Within DD-PBE0 on HSE06 geometries, O-site Cl complexed with Al-site Si in alpha-Al2O3 [R-3c] (charge +1, spin 1/2, about C1 symmetry, nucleus: O with 1 Si at 1.72 Å and 3 Al at 1.89 to 2.15 Å, 1.72 Å from the atom with the most spin) (remark: this charge is never the stable one; the sign means little, as η is near 1) is found to have a nuclear quadrupole coupling constant of ¹⁷O of -3.06 MHz.

Ti on Zr's site next to interstitial O in monoclinic ZrO2 [P21/c] (charge -1, spin 1/2, about C1 symmetry, nucleus: O with 3 Zr at 2.05 to 2.18 Å, 2.53 Å from the atom with the most spin) was studied in DFT-HSE06 (remark: this charge is never the stable one; the sign means little, as η is near 1), where its nuclear quadrupole coupling constant of ¹⁷O equals -0.92 MHz and its quadrupole asymmetry parameter equals 0.93.

Within r2SCAN on HSE06 geometries, Ge-site Sc in rutile GeO2 [P4_2/mnm] (charge 0, spin 1/2, about Cs symmetry, nucleus: O with 2 Ge at 1.95 to 1.97 Å and 1 Sc at 2.16 Å, with the most spin) is found to have a nuclear quadrupole coupling constant of ¹⁷O of -4.00 MHz and an atomic spin population (Voronoi partitioning) of 0.453 electrons.

Hf-site Ga complexed with Hf-site Ti in HfZrO4 [Pc] (polar orthorhombic phase, Hf and Zr in alternate (001) planes, charge 0, spin 1/2, about C1 symmetry, nucleus: O with 1 Hf at 2.10 Å, 1 O at 2.17 Å, 1 Ti at 2.17 Å and 1 Zr at 2.22 Å, 2.17 Å from the atom with the most spin) was studied in r2SCAN on HSE06 geometries (remark: a lower, rearranged state exists), where its nuclear quadrupole coupling constant of ¹⁷O equals -6.28 MHz and its atomic spin population (Voronoi partitioning) equals 0.457 electrons.

Si-site Al complexed with Hf-site Ti in hafnon (HfSiO4) (charge 0, spin 1/2, about Cs symmetry, nucleus: O with 1 Si at 1.63 Å and 2 Hf at 2.11 to 2.29 Å, 2.85 Å from the atom with the most spin, mean of 2 alike) was studied in PBEsol on HSE06 geometries (remark: the sign means little, as η is near 1), where its nuclear quadrupole coupling constant of ¹⁷O equals 2.34 MHz.

Hf-site Lu complexed with Hf-site Sc in monoclinic HfO2 [P2_1/c] (charge -1, spin 1/2, about C1 symmetry, nucleus: O with 3 Hf at 2.04 to 2.19 Å, 2.71 Å from the atom with the most spin) was studied in PBEsol on HSE06 geometries (remark: this charge is never the stable one; the sign means little, as η is near 1), where its nuclear quadrupole coupling constant of ¹⁷O equals -1.52 MHz.

Within r2SCAN on HSE06 geometries, O-site N complexed with H in an interstitial position in MgO (charge +1, spin 1/2, about Cs symmetry, nucleus: O with 6 Mg at 2.10 to 2.12 Å, 2.96 Å from the atom with the most spin, mean of 2 alike) is found to have a nuclear quadrupole coupling constant of ¹⁷O of 0.33 MHz and an atomic spin population (Voronoi partitioning) of 0.015 electrons.

Within r2SCAN on HSE06 geometries, S on O's site next to a vacancy of Si in α-quartz SiO2 [P3221] (charge -1, spin 1/2, about C1 symmetry, nucleus: O with 2 Si at 1.61 to 1.65 Å, 4.6 Å from the atom with the most spin) (remark: this charge is never the stable one) is found to have a nuclear quadrupole coupling constant of ¹⁷O of -5.10 MHz and an atomic spin population (Voronoi partitioning) of 0.013 electrons.